First-principles data

LiIn2P2 in R-3m, gap: own, wavelength: 589, thickness: 500 / r²SCAN with independent particles and r²SCAN's gap, at 589 nm / refractive index at 589 nm 4.11 / birefringence at 589 nm 0.709
hexagonal Ba2AgPS in No. 194, gap: HSE06, wavelength: 589, thickness: 500 / r²SCAN with independent particles and HSE06's gap, at 589 nm / refractive index at 589 nm 3.13 / birefringence at 589 nm 0.503